Computed values

## gas-phase dissociative ionization e⁻ + GeMe2(NMe2) → GeMe2 + NMe2⁺ + 2 e⁻
ωB97M-V//ωB97X-D3(BJ) results
remark: not checked against measurements; a structure keeps a stray imaginary mode; a ground state's spin is unsure; the ion is taken intact, though it has a lower isomer
0 K thermochemical limit for the reaction: 10.76 eV

## clean (110)-oriented NiAl surface, C atom (bonded to H, O and 2 C) of intact adsorbed AlMe2(OiPr), coverage 1.08 per nm²
RPBE ΔSCF on r²SCAN+rVV10 geometries results
remark: not checked against measurements
core-level C 1s binding-energy shift (relative to C bonded to H, O and 2 C in gaseous AlMe2(OiPr), after adding the adsorbate-free surface's work function): -1.09 eV

## F-substituted a-HfO<sub>2</sub>, 3.3 of the initial 6.7 OH per nm² exchanged for F, reaction OH(surface) + 1/2 F2(g) → F(surface) + 1/2 O2(g) + 1/2 H2(g), 1.20 nm² cell
RPBE//r²SCAN+rVV10 results
remark: not checked against measurements; a rebuilt layer, which a real surface needn't reach; one patch of a glass that a learned potential made
mean energy of reaction for building up this coverage from zero: -0.96 eV

## regular Si-O bond near the interface of SiO2 on the polar faces of Al0.25Ga0.75N, 1.6 Å into the amorphous SiO2 from interface 1, the metal face, (0001), of Al0.25Ga0.75N against SiO2, total charge 0, reaction: Si-O + H2 → Si-H + H-O
r²SCAN results
remark: one path at one site in one model; may include a change elsewhere in the stack; not checked against measurements
initial-state energy relative to the isolated neutral site and gas-phase H<sub>2</sub>: 0.02 eV
TS energy referenced to the separated reactants, neutral site and gas-phase H<sub>2</sub>: 1.25 eV
final-state energy relative to the isolated neutral site and gas-phase H<sub>2</sub>: -0.28 eV

## CH<sub>3</sub>OH* dissociation into CH<sub>3</sub>* and OH* on Ru(10-11)
harmonic transition-state theory on optB88-vdW//rev-vdW-DF2 results
remark: the same calculation in rev-vdW-DF2 missed its lab check on barriers
log10 of the forward rate constant in s⁻¹ at 200 °C: -0.9
log10 of the forward rate constant in s⁻¹ at 300 °C: 1.5
log10 of the forward rate constant in s⁻¹ at 400 °C: 3.2
log10 of the backward rate constant in site⁻¹ s⁻¹ at 300 °C and unit coverages: -9.3
log10 of the probability of reaction per surface impingement from the gas at 300 °C: -7.4

## a-Si<sub>3</sub>N<sub>4</sub> slab terminated by NH<sub>2</sub> (4.3 nm⁻²) and NH (4.3 nm⁻²), bis(ethylcyclopentadienyl)ruthenium adsorbed on a full inhibitor layer of dichlorodimethylsilane (bound by SiMe2Cl2 + H* → SiC2H6Cl* + HCl; 2.6 per nm²), less one molecule per cell,, 1.16 nm² cell
transition-state theory on optB88-vdW//r²SCAN+rVV10 results
remark: not checked against measurements; one patch of a glass that a learned potential made; the slab has a lower form; with estimated vibrations
activation energy for molecular desorption from the Arrhenius equation at 250 °C: 1.03 eV
decadic logarithm of the molecular desorption rate constant in s⁻¹ at 150 °C: 6.0
decadic logarithm of the molecular desorption rate constant in s⁻¹ at 250 °C: 8.3
decadic logarithm of the molecular desorption rate constant in s⁻¹ at 350 °C: 9.9

## α-cristobalite SiO<sub>2</sub>(101) surface with a single-silanol density of 4.9 nm⁻², reaction O-GaEt2* + H2O + H2O → O-GaEt(OH)* + C2H6 + H2O (co-reactant's ligand exchange; following O-H* + GaEt3 → O-GaEt2* + C2H6; the grafted Ga is bonded to one O and one OH of the surface), 1.63 nm² cell
transition-state theory on ωB97M-V//r²SCAN+rVV10 results
remark: r2SCAN+rVV10 missed its lab check on barriers
log10 of the rate constant in s⁻¹ from the adsorbed state at 100 °C: -3.0
log10 of the rate constant in s⁻¹ from the adsorbed state at 200 °C: 0.2
log10 of the rate constant in s⁻¹ from the adsorbed state at 300 °C: 2.3
log10 of the rate constant in s⁻¹ from the adsorbed state at 400 °C: 3.8

## the reaction Ir(C2H4)2(acac)* → Ir(C2H4)2* + acac* on Ir(111), acac: acetylacetonate
harmonic transition-state theory on RPBE//rev-vdW-DF2 results
remark: it probably has a faster way to split; DFT didn't follow the whole path; the reactant is unbound in this method, so this means little
log10 of the forward rate constant in s⁻¹ at 200 °C: 10.2
log10 of the forward rate constant in s⁻¹ at 300 °C: 10.7
log10 of the forward rate constant in s⁻¹ at 400 °C: 11.1

## HCl adsorbed on GaN(0001), with three Cl for every four top Ga atoms, coverage 0.95 per nm², intact
r²SCAN+rVV10 results
remark: not checked against measurements; the slab has an unscreened polarization field
adsorption energy, negative when adsorption is favourable: -0.20 eV

## decomposition of surface-bound SiH to H* and Si* on Si-terminated NiSi<sub>2</sub> (111)
RPBE//rev-vdW-DF2 results
remark: not checked against measurements
reaction energy at infinite separation of the adsorbed species: -0.33 eV

## gas-phase reaction CH2CCHC(CH2)OH → CH2C(OH)CHCCH + H
r²SCAN+rVV10//PBE0-D3(BJ) results
remark: not checked against measurements
reaction enthalpy at 298 K: 331.6 kJ mol⁻¹

## L21 CuNi<sub>2</sub>Sb, r2SCAN structure
LAK results
remark: the lattice has imaginary phonons at 295 K in one or more functionals
⟨v<sub>F</sub>⟩: 7.08 ×10⁵ m/s